crystal, case, method, remark, energy relative to the F adatom [eV]
Mo(111) with subsurface interstitial F, "weakest-bound F at 9.7 atoms/nm² (5/cell), most stable site at 2.15–4.3 Å depth, others still adsorbed", r2SCAN+rVV10 on rescaled rev-vdW-DF2 geometries, "the same calculation in rev-vdW-DF2 missed its lab check on pure metals; metastable, as a structure with another adatom moved lies lower", 5.02
interstitial fluorine just below the aluminum-terminated (001) surface of θ-phase CuAl2, "1.4 F atoms/nm², lowest-energy site 2.15–5 Å below the surface", rev-vdW-DF2, this method missed its lab check on pure metals; reference state: not fully relaxed, 1.26